Experiment gives ZrGeO4 (I41/a) a bulk modulus of 238 GPa. With DFT (PBEsol), we obtain for ZrGeO4 (Cmmm, no. 65) a bulk modulus B of 218 GPa. With B3LYP+SOC, we obtain for ordered In0.25Ga0.75As0.5Sb0.5 (Amm2, no. 38) (at 6 GPa) a mean atomic volume of 26 Å^3/atom.